{"formula": "F6HgMgNa2", "sg": "R3, rhombohedral", "xc": "LDA", "electron effective mass [m_0]": 0.62}
{"formula": "Al4As3InP2", "sg": "Imm2, orthorhombic", "xc": "LAK", "electron effective mass [m_0]": 0.40}
{"formula": "K3RbSeTe", "sg": "R3m", "xc": "PBEsol", "electron effective mass [m_0]": 0.30}
{"formula": "FrRb3Br4", "sg": "Cmmm", "xc": "r2SCAN", "electron effective mass [m_0]": 0.38}
{"formula": "Sb3ScSe3Te3", "sg": "Pm, monoclinic", "xc": "BEEF-vdW", "electron effective mass [m_0]": 0.28}
{"formula": "AlInMgTe4", "sg": "I-4, tetragonal", "xc": "HLE17", "electron effective mass [m_0]": 0.28}
{"formula": "Br5Ca2CdI", "sg": "Cm, monoclinic", "xc": "rVV10", "electron effective mass [m_0]": 0.32}
{"formula": "Cs3Na2RbSb2", "sg": "P3m1, trigonal", "xc": "r2SCAN", "electron effective mass [m_0]": 0.18}
{"formula": "CsKS", "sg": "R-3m, rhombohedral", "xc": "TASK", "electron effective mass [m_0]": 0.45}
{"formula": "GaLiO4Zn2", "sg": "I-42m, tetragonal", "xc": "r2SCAN", "electron effective mass [m_0]": 0.30}
{"formula": "Br2Cl4InLiNa2", "sg": "P1, triclinic", "xc": "LDA", "electron effective mass [m_0]": 0.68}
{"formula": "Br2Cl2In2Se", "sg": "Fmmm, orthorhombic", "xc": "PBEsol", "electron effective mass [m_0]": 0.64}
{"formula": "AuF6NO2", "sg": "P2/m, monoclinic", "xc": "HSE06+D3(BJ)", "remark": "doubtful", "electron effective mass [m_0]": 2.03}
{"formula": "RbLaSeTe", "sg": "R3m", "xc": "HSE06", "electron effective mass [m_0]": 0.55}
{"formula": "AgCsSi2", "sg": "P4_2/mmc, tetragonal", "xc": "PBEsol", "electron effective mass [m_0]": 0.23}
{"formula": "ORb", "sg": "Immm, orthorhombic", "case": "on the lattice of CsO", "xc": "LDA", "electron effective mass [m_0]": 0.74}